With r2SCAN, we obtain for α-quartz GeO2 in P3221 (remark: doubtful: it includes the strain energy of another functional's geometry) an E_form of -1.72 eV per atom. As measured, GeO2 (P3221) has a formation enthalpy of -131.7 kcal/mol (quartz type).
With revPBE, we obtain for ordered Sn0.5Si0.25Ge0.25 in Imm2 (remark: doubtful: it includes the strain energy of another functional's geometry) an E_form of 0.12 eV per atom.
With PET-OMAD-S (machine-learned potential), we obtain for SrMg2Bi2 in P-3m1 an E_form of -0.62 eV per atom.
With rev-vdW-DF2, we obtain for ordered Hf0.25Zr0.75O2 in P1 (remark: doubtful: it includes the strain energy of another functional's geometry) an E_form of -3.70 eV per atom.
With optB88-vdW, we obtain for Li3Al2 in R-3m (remark: doubtful: it includes the strain energy of another functional's geometry) an E_form of -0.26 eV per atom.
With LDA, we obtain for PdNiB in Pmn21 (remark: doubtful: it includes the strain energy of another functional's geometry) an E_form of -0.15 eV per atom.
With PBE, we obtain for ordered Ga0.8Al0.2N in Imm2 an E_form of -0.63 eV per atom.
With PBE, we obtain for ordered Sn0.25Si0.75 in P-3m1 an E_form of 0.16 eV per atom.
With rev-vdW-DF2, we obtain for ordered MoSe0.5Te1.5 in Pm an E_form of -0.31 eV per atom.
With PET-MAD-S 1.6 (machine-learned potential), we obtain for In2AlPAs2 in Cm an E_form of -0.46 eV per atom.
Calculations on Hf2TiGeO8 in P2 with PBEsol yield an E_form of -3.01 eV per atom.
Calculations on InP with PBE+D3 (remark: doubtful: it includes the strain energy of another functional's geometry) yield an E_form of -0.25 eV per atom. As measured, it has a formation enthalpy of -88.7 kJ/mol (298 K).
Calculations on PtS2 in P-3m1 with PBE+D3(BJ) yield an E_form of -0.48 eV per atom. As measured, it has a formation enthalpy of -26 kcal/mol, or -0.376 eV/atom (298 K).
Calculations on In2AlAs2Sb in Imm2 with SevenNet-0 (machine-learned potential) yield an E_form of -0.24 eV per atom.
With MACE-MPA-0 (machine-learned potential), we obtain for Mg2ZnO3 in Cmc21 an E_form of -2.37 eV per atom.
Calculations on Pb2TiSnO6 in I4mm with vdW-DF yield an E_form of -2.00 eV per atom.
Calculations on ordered Sn0.5Si0.5O2 in P2 with optB88-vdW (remark: doubtful: it includes the strain energy of another functional's geometry) yield an E_form of -2.00 eV per atom.
With WC, we obtain for In2GaAlO6 in P-6m2 (remark: doubtful: it includes the strain energy of another functional's geometry) an E_form of -2.07 eV per atom.
Calculations on ordered ZnSe0.75Te0.25 in P3m1 with r2SCAN yield an E_form of -0.75 eV per atom.
Calculations on Bi3GaBr3 in Pm-3m with PBE yield an E_form of -0.22 eV per atom.
Calculations on Hg3BiSbS2Cl8 in Cm with SCAN (remark: doubtful: it includes the strain energy of another functional's geometry) yield an E_form of -0.78 eV per atom.
Calculations on CoPt2NiSi2 in R3m with PBE yield an E_form of -0.51 eV per atom.
Calculations on ordered Si0.25Ge0.75 in Cm with PBEsol yield an E_form of 0.08 eV per atom.
Calculations on W2Mo2S5Te3 in Cm with PBE (remark: doubtful: it includes the strain energy of another functional's geometry) yield an E_form of -0.58 eV per atom.